{"formula": "Rb2AgAlSb2", "sg": "Ibam, No. 72", "xc": "r2SCAN+rVV10", "principal EFG component V_zz at the Rb site [×10²¹ V/m²]": -0.94, "electric field gradient asymmetry η at the rubidium nucleus": 0.31, "modulus of the rubidium nuclear quadrupole coupling e²Qq/h [MHz]": 3.04, "frequency of the uppermost Rb NQR line [MHz]": 1.54, "principal EFG component V_zz at the Ag site [×10²¹ V/m²]": 2.64, "electric field gradient asymmetry η at the silver nucleus": 0.06}
{"formula": "KCdInCl4", "sg": "P21/m", "xc": "r2SCAN+rVV10", "mean atomic volume [Å³/atom]": 29.6}
{"formula": "Rb2SmTbO4", "sg": "P2/m, No. 10", "xc": "r2SCAN", "m_h* (5° from a) [m0]": 2.0, "b-axis hole effective mass [m0]": 2.1, "m_h at 5° to the (001) plane normal [m0]": 3.9}
{"formula": "Sm2Co(SO4)2(TeO3)2", "sg": "P-1", "xc": "r2SCAN+U", "electron DOS effective mass [m0]": 9.1, "effective conduction band density of states (300 K) [cm^-3]": 6.9e+20, "separation between the lowest conduction band and the next one of the same spin [eV]": 0.30, "spin splitting between the conduction band edges [eV]": 0.39, "hole mass [m0]": 14, "m_h* (DOS) [m0]": 7.1}